Calculated properties

LAK on r²SCAN geometries predicts that Mg-doped AlAs (F-43m, 6.8×10²⁰ cm⁻³, 3.12% of Al sites substituted) (non-SOC calculation, ordered array of neutral impurities, host at its undoped r2SCAN lattice constants) (remark: not checked against measurements) has a ratio of doped to pristine band group velocity at the Fermi level, with supercell folding corrected for of 0.95, a spectral weight of the unfolded band at the Fermi surface of 83 %, a magnesium admixture in the band at the Fermi energy of 1.2 % and a host band weight on the substitution site before doping (at the Fermi surface) of 0.6 %.
TASK on r²SCAN geometries gives In2O3:Nb (Ia-3, [Nb] = 4.8×10²⁰ cm⁻³, 1.56% of In sites) (neutral dopant in a periodic supercell, site coordinated by 6 O, undoped r2SCAN lattice parameters, site symmetry 2, without SOC) (remark: not checked against measurements) a ratio of doped to pristine band group velocity at the Fermi level, with supercell folding corrected for of 0.96, a spectral weight of the unfolded band at the Fermi surface of 93 %, a niobium admixture in the band at the Fermi energy of 3.0 % and a host band weight on the substitution site before doping (at the Fermi surface) of 0.9 %.
HSE06 on r²SCAN geometries gives Sn-substituted rutile GeO2 (P42/mnm) ([Sn] = 2.2×10²¹ cm⁻³, 6.25% of Ge sites) (non-SOC calculation, ordered array of neutral impurities, host at its undoped r2SCAN lattice constants) (remark: not checked against measurements) a conduction band velocity normalized to the undoped band's at the level one electron per dopant would reach (corrected for the dopant array's band folding) of 1, an unfolded conduction band (CB) weight at the Fermi level for an electron density equal to the dopant density of 98 %, a Sn character of the conduction band at the Fermi level corresponding to one electron per dopant of 2.5 % and a percentage contribution of the replaced atom to the undoped conduction band, at the level it would fill to if each dopant gave one electron of 3.4 %.
TASK on r²SCAN geometries predicts that anatase TiO2 (I41/amd) containing 1.8×10²¹ cm⁻³ substitutional H on O sites (3.12% site fraction) (non-SOC calculation, ordered array of neutral impurities, host at its undoped r2SCAN lattice constants) (remark: not checked against measurements) has a ratio of doped to pristine band group velocity at the Fermi level, with supercell folding corrected for of 0.87, a spectral weight of the unfolded band at the Fermi surface of 94 %, a hydrogen admixture in the band at the Fermi energy of 0.0 % and a host band weight on the substitution site before doping (at the Fermi surface) of 0.1 %.
r²SCAN gives InGaZnO4 (R3m) with P on 11.1% of the Ga sites (1.4×10²¹ cm⁻³) (crystal with Ga and Zn in separate layers, periodic array of neutral dopants, at the undoped r2SCAN lattice, site symmetry m, no spin-orbit coupling) (remark: not checked against measurements; another form is close in energy, and other methods may prefer it) a ratio of doped to pristine band group velocity at the Fermi level, with supercell folding corrected for of 0.99, a spectral weight of the unfolded band at the Fermi surface of 94 %, a phosphorus admixture in the band at the Fermi energy of 1.7 % and a host band weight on the substitution site before doping (at the Fermi surface) of 2.0 %.
TASK on r²SCAN geometries predicts that CdTe (F-43m) with N on 1.56% of the Te sites (2.3×10²⁰ cm⁻³) (periodic array of neutral dopants, at the undoped r2SCAN+rVV10 lattice, no spin-orbit coupling) (remark: not checked against measurements) has a ratio of doped to pristine band group velocity at the Fermi level, with supercell folding corrected for of 0.96, a spectral weight of the unfolded band at the Fermi surface of 96 %, a nitrogen admixture in the band at the Fermi energy of 1.5 % and a host band weight on the substitution site before doping (at the Fermi surface) of 1.3 %.
LAK on r²SCAN geometries predicts that zinc-blende SiC (3C, F-43m) with 3.12% Zn substitution on the C sublattice (1.5×10²¹ dopants/cm³) (non-SOC calculation, ordered array of neutral impurities, host at its undoped r2SCAN lattice constants) (remark: not checked against measurements) has a band velocity relative to the undoped band's, corrected for the dopant array's band folding, valence band, at the level one hole per dopant would reach of 0.91, a surviving spectral weight of the unfolded band (VB, at the energy for 1 hole/dopant) of 72 %, a valence-band weight on Zn at the depth one hole per dopant would empty the band to of 0.9 % and a fraction of undoped valence-band states on the atom that the dopant replaces, at E_F for one hole per dopant of 2.3 %.
LAK on r²SCAN geometries predicts that Si-doped GaAlAs2 (P-4m2, 1.56% of As sites substituted, 3.4×10²⁰ cm⁻³) (neutral dopants arranged periodically in an ordered alloy, fixed undoped r2SCAN cell, without spin-orbit interaction) (remark: not checked against measurements) has a ratio of doped to pristine band group velocity at the Fermi level, with supercell folding corrected for of 0.93, a spectral weight of the unfolded band at the Fermi surface of 82 %, a silicon admixture in the band at the Fermi energy of 5.7 % and a host band weight on the substitution site before doping (at the Fermi surface) of 1.2 %.
LAK on r²SCAN+rVV10 geometries predicts that 2H-MoSe2 (P63/mmc) with F on 1% of the Se sites (3.2×10²⁰ cm⁻³) (bulk layered crystal, periodic array of neutral dopants, at the undoped r2SCAN+rVV10 lattice, site symmetry m, no spin-orbit coupling) (remark: not checked against measurements; another form is close in energy, and other methods may prefer it) has a conduction band velocity normalized to the undoped band's at the level one electron per dopant would reach (corrected for the dopant array's band folding) of 0.95, an unfolded conduction band (CB) weight at the Fermi level for an electron density equal to the dopant density of 95 %, a F character of the conduction band at the Fermi level corresponding to one electron per dopant of 0.3 % and a percentage contribution of the replaced atom to the undoped conduction band, at the level it would fill to if each dopant gave one electron of 0.2 %.
HSE06 on r²SCAN geometries gives H-substituted rutile GeO2 (P42/mnm) ([H] = 1.5×10²¹ cm⁻³, 2.08% of O sites) (non-SOC calculation, ordered array of neutral impurities, host at its undoped r2SCAN lattice constants) (remark: not checked against measurements; the mass is rough, as the band is strongly mixed) a ratio of doped to pristine band group velocity at the Fermi level, with supercell folding corrected for of 0.64.
LAK on r²SCAN geometries predicts that I-doped ZnTe (F-43m, 2.8×10²⁰ cm⁻³, 1.56% of Te sites substituted) (periodically arranged neutral impurities, cell dimensions from r2SCAN+rVV10 for the undoped crystal, no spin-orbit interaction) (remark: not checked against measurements) has a ratio of doped to pristine band group velocity at the Fermi level, with supercell folding corrected for of 0.98, a spectral weight of the unfolded band at the Fermi surface of 97 %, an iodine admixture in the band at the Fermi energy of 1.3 % and a host band weight on the substitution site before doping (at the Fermi surface) of 0.7 %.
LAK on r²SCAN geometries predicts that Si-doped InSb (F-43m, 4.5×10²⁰ cm⁻³, 3.12% of In sites substituted) (periodically arranged neutral impurities, cell dimensions from r2SCAN+rVV10 for the undoped crystal, no spin-orbit interaction) (remark: not checked against measurements) has a ratio of doped to pristine band group velocity at the Fermi level, with supercell folding corrected for of 1, a spectral weight of the unfolded band at the Fermi surface of 94 %, a silicon admixture in the band at the Fermi energy of 6.4 % and a host band weight on the substitution site before doping (at the Fermi surface) of 1.6 %.
LAK on r²SCAN geometries gives InGaZnO4 (R3m) with La on 11.1% of the In sites (1.4×10²¹ cm⁻³) (crystal with Ga and Zn in separate layers, periodic array of neutral dopants, at the undoped r2SCAN lattice, no spin-orbit coupling) (remark: not checked against measurements) a conduction band velocity normalized to the undoped band's at the level one electron per dopant would reach (corrected for the dopant array's band folding) of 1.01, an unfolded conduction band (CB) weight at the Fermi level for an electron density equal to the dopant density of 94 %, a La character of the conduction band at the Fermi level corresponding to one electron per dopant of 0.4 % and a percentage contribution of the replaced atom to the undoped conduction band, at the level it would fill to if each dopant gave one electron of 2.9 %.
TASK on r²SCAN+rVV10 geometries predicts that heavily Cl-doped γ-InSe (R3m), [Cl] = 3.4×10²⁰ cm⁻³ (2% of Se sites) (bulk layered crystal, ordered array of neutral dopants, site bonded to 3 In in the upper half of its layer (along z), undoped r2SCAN+rVV10 lattice, no SOC) (remark: not checked against measurements; the band is ill-defined at some k-points) has a ratio of doped to pristine band group velocity at the Fermi level, with supercell folding corrected for of 0.90, a spectral weight of the unfolded band at the Fermi surface of 70 %, a chlorine admixture in the band at the Fermi energy of 5.0 % and a host band weight on the substitution site before doping (at the Fermi surface) of 0.8 %.
TASK on r²SCAN+rVV10 geometries predicts that 2H-WS2 (P63/mmc) with Se on 6.25% of the S sites (2.3×10²¹ cm⁻³) (bulk layered crystal, periodic array of neutral dopants, at the undoped r2SCAN+rVV10 lattice, no spin-orbit coupling) (remark: not checked against measurements) has a conduction band velocity normalized to the undoped band's at the level one electron per dopant would reach (corrected for the dopant array's band folding) of 1.05, an unfolded conduction band (CB) weight at the Fermi level for an electron density equal to the dopant density of 98 %, a Se character of the conduction band at the Fermi level corresponding to one electron per dopant of 2.6 % and a percentage contribution of the replaced atom to the undoped conduction band, at the level it would fill to if each dopant gave one electron of 2.6 %.